Calculated properties

[r2SCAN meta-GGA] an O vacancy near the interface of amorphous Y2O3 on amorphous SiO2, 1.3 Å into the amorphous Y2O3 from interface 1, total charge 0, reaction: among the atoms of the O vacancy + H2, a step that breaks Y-O, Y-H, Y-O and Y-H and forms Y-H, Y-O, Y-H and Y-H (remark: one path at one site in one model; an end point may not be fully relaxed; the path dips below its end; not checked against measurements): final-state energy relative to the isolated neutral site and gas-phase H2 = -1.83 eV